Simulation summary

With the study of doping limits (r2SCAN+rVV10, against HSE06's band edges), we obtain for ordered Zr₀.₅Ti₀.₅S₃ (space group Pm, no. 6) a n-type doping limit below the conduction-band bottom of -0.72 eV and a p-type doping limit above the valence-band top of -0.34 eV. With the study of doping limits (r2SCAN+rVV10, against HSE06's band edges), we obtain for lautite (CuAsS) (space group Pnma, no. 62) a n-type doping limit below the conduction-band bottom of -0.13 eV and a p-type doping limit above the valence-band top of -1.39 eV. Calculations on MgBeSe₂ (space group I4̄2d, no. 122) with the study of doping limits (r2SCAN, against HSE06's band edges) yield a n-type doping limit below the conduction-band bottom of 0.41 eV, a p-type doping limit above the valence-band top of -0.08 eV and a higher doping limit of 0.41 eV. With the study of doping limits (r2SCAN, against HSE06's band edges), we obtain for NaCa₈SmTi₁₀Si₁₀O₅₀ (space group P1, no. 1) a n-type doping limit below the conduction-band bottom of 0.41 eV.